When sulvanite copper niobium selenide is calculated with DFT-r2SCAN, the maximum directional lattice thermal conductivity at room temperature from the Boltzmann transport equation with r2SCAN is 5.63 W/(m·K).